crystal & space group & case & method & remark & result \\
\hline
cassiterite (SnO₂) & - & Sn-vacancy-assisted migration of Sn-site Si, path: the lowest for long-range travel along one line, charge -4 & DFT-PBEsol & a rival form or path lies close; not checked against measurements & lowest principal value of the saddle's elastic dipole less the ground state's orientation average (positive if it expands the crystal) -9.4 eV; middle principal value of the saddle's elastic dipole less the ground state's orientation average (positive if it expands the crystal) 4.9 eV; highest principal value of the saddle's elastic dipole less the ground state's orientation average (positive if it expands the crystal) 9.7 eV \\
InSb & - & Mg substituting for In (MgIn), under the most favourable growth conditions for the dopant, Δμ_Mg = -0.82 eV and Δμ_In = -0.41 eV relative to the elemental phases & r²SCAN+rVV10 with HSE06 band edges & an unsure finite-size correction; not checked against measurements & formation energy with Fermi level at valence band top (charge -1) 0.66 eV; formation energy with Fermi level in mid gap 0.48 eV \\
Ge & - & N–Al defect pair (NGe–AlGe), defect charge 0, lattice constants taken from experiment & DFT (r2SCAN) & such values missed their lab check; one k-point can split like atoms by about 0.3 eV & initial-state Ge 2p binding-energy shift from the perfect crystal (mean over 3 atoms 2.6 Å from the defect's centre) 0.86 eV; initial-state Ge 2p binding-energy shift from the perfect crystal (mean over 3 atoms 3.1 Å from the defect's centre) -0.41 eV; initial-state Ge 2p binding-energy shift from the perfect crystal (mean over 5 atoms 4.0 Å from the defect's centre) 0.10 eV; initial-state Ge 2p binding-energy shift from the perfect crystal (mean over 2 atoms 4.3 Å from the defect's centre) -0.15 eV; initial-state Ge 2p binding-energy shift from the perfect crystal (mean over 3 atoms 4.7 Å from the defect's centre) 0.13 eV \\
L12 Al₃Sc & Pm3̄m & Ge substituting for Al (GeAl) & DFT-PBEsol & not checked against measurements & change in formation energy at a hydrostatic volume change of -1.5% -8 meV; change in formation energy at a hydrostatic volume change of +1.5% 6 meV; change in formation energy at -2% biaxial strain in the (001) plane in the most favourable orientation -54 meV; change in formation energy at +2% biaxial strain in the (001) plane in the most favourable orientation -14 meV; change in formation energy at -1% strain under uniaxial stress along [100] in the most favourable orientation -10 meV; change in formation energy at +1% strain under uniaxial stress along [100] in the most favourable orientation -11 meV \\
aqueous cleavage of the B-N bond of B(OH)2-NHBH2 (a cluster model of boron nitride) by OH⁻ & - & 3 additional explicit water molecules, 1 M etchant, associative mechanism & LC-ωPBE-D3(BJ)/SMD//B3LYP-D4 & this method missed its lab check & Gibbs energy barrier at 25 °C (largest rise from the reactants or any minimum reached first) 77.6 kJ/mol; log10 of the Eyring rate per bond in s⁻¹ (25 °C, 1 mol/L of etchant) -0.8 \\
aqueous cleavage of the Si-Si bond of SiH(OH)-SiH2 in the ring SiH(OH)(SiH2)3 (a cluster model of amorphous silicon) by F⁻ & - & 3 additional explicit water molecules, 1 M etchant, associative mechanism & r²SCAN-D4/SMD//B3LYP-D4 & this method missed its lab check; the change with temperature is unreliable & log10 of the Eyring rate per bond in s⁻¹ (80 °C, 1 mol/L of etchant) 6.2 \\
F_O in a-InGaZnO₄ (cooling rate 3 K/ps) & - & host O site (original neighbors: Ga 1.87 Å, Zn 2.06 Å, In 2.12 Å), Fermi level: CBM, references: 1/2 F₂, 1/2 O₂ & DD-PBE0 & a learned potential made the glass; not checked against measurements; one site in one model; includes a lasting rearrangement of the glass & formation energy (charge +1) -0.76 eV \\
GaN(101̄0) facet whose top Ga atoms each carry one OH and whose top N atoms each carry one H & - & etch step *Ga + *OH + HF(g) → *Ga-F + H2O(g) (HF turning OH into H2O), 0.99 nm² surface cell & HSE06-D3(BJ)//r²SCAN+rVV10 & not checked against measurements & adsorption energy before reaction (negative if bound) -0.78 eV; reaction energy (from the separated reactants to the separated products) -0.20 eV; reaction energy (from the separated reactants to the separated products, at the best site found) -0.20 eV; reaction energy (from the separated reactants to the adsorbed products, before desorption) -0.63 eV; desorption energy of the gaseous product 0.42 eV \\
gas-phase reaction Mg(Me-amd)2 → Mg(Me-amd) + Me-amd & - & Me-amd: N,N'-dimethylacetamidinato & CCSD(T)//PBE0-D3(BJ) & not checked against measurements; the program warned about an electronic state & bond dissociation enthalpy at 298 K 453.7 kJ/mol \\
the gas-phase dissociation SiCl(OH)2 → Si(OH)2 + Cl & - & - & CCSD(T)//ωB97X-D3(BJ) & not checked against measurements & bond dissociation energy at 0 K 2.65 eV \\
unfunctionalized TiN(100) & - & ordered monolayer of the carboxylic acid C13H26O2 (R-COOH → RCOO* + ½ H2, R = dodecyl) & rev-vdW-DF2 & not checked against measurements; a small difference, which magnifies errors & reaction energy per added molecule (on going from 3.20 to 3.74 per nm², negative if favourable) -3.7 eV; reaction energy per added molecule (on going from 3.74 to 4.48 per nm², negative if favourable) -3.4 eV \\
the Σ35 (513)[11-2] symmetric tilt grain boundary in rock-salt TaC & - & - & LAK + Landauer transport & the same calculation in r2SCAN missed its lab check on pure metals' clean boundaries & specific resistance 1.11 fΩ m²; mean electron reflection probability 54.7 %; Landauer conductance per area 0.4914 ×10¹⁵ S/m² \\
amorphous TiO2 & - & one H2 molecule, at one cell's bottleneck, in a ring of 5 Ti and 5 O atoms, centred 1.67 Å from the nearest atom of the undisturbed glass, closest contact H to O 2.03 Å & rev-vdW-DF2 on r²SCAN+rVV10 geometries & not checked against measurements; a learned potential made the glass; for the intact gas, which may also react with the glass & barrier to permeation (highest point of the easiest path through the glass, relative to the free gas) 1.28 eV; barrier to diffusion (highest point of the easiest path through the glass, relative to the lowest site) 1.25 eV \\
sinoite (Si₂N₂O) & - & vacancy–B defect pair (VN–BSi), charge -1, spin 1/2, about C1 symmetry, nucleus: O with 1 B at 1.42 Å and 1 Si at 1.62 Å, 1.42 Å from the atom with the most spin & DD-PBE0 on HSE06 geometries & this charge is never the stable one & isotropic ¹⁷O hyperfine coupling a -55.7 MHz; axial ¹⁷O hyperfine coupling b (A∥ = a + 2b) -4.19 MHz; quadrupole coupling eQVzz/h of ¹⁷O -6.56 MHz; net spin on the atom (in its Voronoi cell) 0.036 electrons \\
the reaction Rh(acac)(CO)2* + H* → Rh(CO)2* + Hacac* on Rh(111) & - & Hacac: acetylacetone (enol), acac: acetylacetonate & RPBE//rev-vdW-DF2 & this method puts whole depositions too far uphill & reaction energy (each species adsorbed separately) 0.48 eV \\
a-In₂O₃ & - & H atom (neighbours In at 1.76 Å (which has 4 O); nearest O at 2.83 and 2.96 Å) at an O vacancy holding one H (charge -1; as H on metal; the missing O was bonded to 3 In; nearest metals In at 2.1 Å, In at 2.4 Å, In at 2.5 Å, In at 3.2 Å and In at 3.6 Å) & LAK on r²SCAN geometries & such values missed their lab check, which had only other elements; a learned potential made the glass; it may ionize in a larger cell; metals trap two of the electrons, and in HSE06 such forms are almost never as stable as charge +1; includes a lasting rearrangement of the glass & quadrupole coupling C_Q of ²H 0.060 MHz; field-gradient asymmetry η 0.06 \\
isolated neutral P–Cu atom pair & - & lowest electronic state identified & scalar-relativistic r²SCAN & - & highest occupied orbital energy (0.2 Å apart) -4.08 eV; highest occupied orbital energy (0.25 Å apart) -4.75 eV; highest occupied orbital energy (0.3 Å apart) -4.25 eV; highest occupied orbital energy (0.35 Å apart) -3.49 eV; highest occupied orbital energy (0.4 Å apart) -6.41 eV; highest occupied orbital energy (0.45 Å apart) -6.34 eV \\
vacant O site in amorphous In–Ga–Zn oxide (In:Ga:Zn = 1:3:2) & - & averaged over O sites with 1 In + 2 Zn neighbours & DFT (r2SCAN) & a learned potential made the glass; not checked against measurements & energy relative to the average O site (charge +2) -0.33 eV \\
Cr-substituted polar orthorhombic ZrO₂ with Cr on 18.8% of cation sites and 4.69% of the O sites vacant to compensate it & - & zero external stress, random alloy modelled by one Zr₂₆Cr₆O₆₁ SQS & r²SCAN+rVV10 & the polar phase is strongly distorted & volume per cation site 33.13 Å³; mean polar displacement of the anions from their fluorite sites 0.182 Å; net spin moment of the cell (from a start with parallel spins) 18 μB \\
Σ55 (756)[11-2] symmetric tilt grain boundary in bcc Mo & - & - & DFT (r2SCAN) & this method missed its lab check & grain boundary energy 2.116 J/m²; excess volume per area 0.23 Å \\
V_O near the a-HfO₂/a-In₃GaZn₂O₈ interface & - & 2.5 Å from interface 1 in a-In₃GaZn₂O₈, coordinated by 3 In and 1 Zn & TASK & one site in one model; a metastable level in HSE06; the glass itself may hold the carrier; a lower structure may be missing; the same calculation in HSE06 missed its lab check & transition level above valence band of amorphous In3GaZn2O8 (+2/+1) 1.71 eV \\
isolated neutral Cd–Te atom pair & - & lowest-energy electronic solution found, classical scattering integral over the repulsive part of the pair potential, energy as ECM & scalar-relativistic ωB97M-V & not checked against measurements & momentum-transfer cross section (at 100 eV) 5.44 Å²; momentum-transfer cross section (at 300 eV) 3.59 Å²; momentum-transfer cross section (at 1000 eV) 2.05 Å²; momentum-transfer cross section (at 3000 eV) 1.11 Å² \\
Al₂SiO₅ (amorphous) & - & reaction Si-O + NH3 → Si-NH2 + H-O of one molecule with one Si-O bond, one reaction site chosen for a low transition state: 1.61 Å bond, attacked Si 4-fold coordinated by O, leaving O linked to 1 Si and 1 Al at 122° from the bond & r²SCAN on r²SCAN+rVV10 geometries & barely checked against measurements; a learned potential made the glass; other bonds change too; probably about 0.2 eV too low, to judge by coupled cluster on molecules; the search is unsure in glasses with a metal; includes the molecule's move from another atom, where it may react more easily; the attacked bond doesn't fully break & activation barrier (from the molecule's lowest state beside the bond) 1.22 eV \\
wurtzite GaN with Zn on 8.33% of the cation sites and Si on 8.33% of the cation sites & - & (0001) film at -2% biaxial strain, one quasi-random Ga40Zn4Si4N48 cell & DFT-PBEsol & not checked against measurements & static permittivity perpendicular to c (at fixed strain) 9.83; static permittivity along c (at fixed strain) 11.32 \\
isolated neutral As–Xe atom pair & - & spin-polarized (unrestricted), lowest state found & scalar-relativistic r²SCAN & - & expectation value of S² (1.3 Å apart) 0.76; expectation value of S² (1.4 Å apart) 0.76; expectation value of S² (1.5 Å apart) 0.76; expectation value of S² (1.6 Å apart) 0.76; expectation value of S² (1.8 Å apart) 0.76; expectation value of S² (2 Å apart) 0.76 \\
AlN & - & Ba substituting for Al (BaAl), net charge -1 e & HSE06 (partly with r²SCAN force constants) + T-matrix & not checked against measurements; the defect's scattering is probably a little low; a weak resonance can come from the cell's size; from a small supercell, whose images affect the defect strongly & resonant phonon-scattering frequency 2.6 THz \\
AbbA BccB stacking configuration of a parallel InSe bilayer & - & stacking notation starts at the bottom, capitals mark anions & DFT (LDA) & not checked against measurements & interlayer spacing between the facing atomic planes 2.875 Å; electrostatic potential step (vacuum above minus below) -14.1 mV; interlayer shear mode of rigid layers 14.2 cm-1; interlayer breathing mode of rigid layers 24.5 cm-1; mean electrostatic potential at the upper layer's atoms minus the lower's -15.8 mV \\
amorphous In-Ga-Zn oxide (In:Ga:Zn = 4:2:3) & - & O atom (bonded to 2 In, 1 Ga and 1 Zn; 3.86 Å from the defect) at interstitial H (charge +1; as a hydroxyl; nearest metals Zn at 2.2 Å, Zn at 2.6 Å, In at 2.6 Å, In at 2.7 Å and In at 2.8 Å) & DFT (r2SCAN) & not checked against measurements; a learned potential made the glass; without the cell's charged background, about 0.2 eV higher per unit of positive charge; with the core hole its sign may differ & initial-state O 1s binding-energy shift (relative to its element's mean in the defect-free film) 0.31 eV; initial-state O 1s binding-energy shift (relative to the same atom without the defect) 0.01 eV \\
5-atom Pt cluster on clean beta-phase Mo₂N(001) & - & lowest-energy isomer identified, without surface reaction & DFT-PBEsol & the same calculation in r2SCAN+rVV10 missed its lab check; the program warned about an electronic state & binding energy per atom against free atoms (positive if bound) 6.42 eV \\
Al3Nb & I4/mmm & interstitial Cl, D022 structure & DFT (r2SCAN) & not checked against measurements; may not be converged with the cell's size & formation energy relative to that of Cl's most stable site (extreme Al-rich limit, where a native defect costs no energy) 4.77 eV; formation energy relative to that of Cl's most stable site (extreme Nb-rich limit, where a native defect costs no energy) 2.82 eV; formation energy relative to that of Cl's most stable site (chemical potentials midway between their two extremes) 3.13 eV \\
(211)-oriented Cu surface & Fm3̄m & slab thickness 15.3 Å, relaxed 1×1 surface cell, interlayer spacing at the cut 0.73 Å, Cu at a depth of 0.63 Å from the outermost atom & DFT (r2SCAN) & - & outward displacement from the bulk site -0.03 Å; lateral displacement from the bulk site 0.01 Å; Bader charge -0.01 e; shortest Cu-Cu distance 2.47 Å \\
isolated neutral C–Sr atom pair & - & lowest state found, positive when the dipole vector (− to +) points toward Sr & scalar-relativistic r²SCAN & - & dipole moment (0.9 Å apart) 3.05 D; dipole moment (1 Å apart) 4.11 D; dipole moment (1.1 Å apart) 5.03 D; dipole moment (1.2 Å apart) 5.68 D; dipole moment (1.3 Å apart) 6.07 D; dipole moment (1.4 Å apart) 6.37 D \\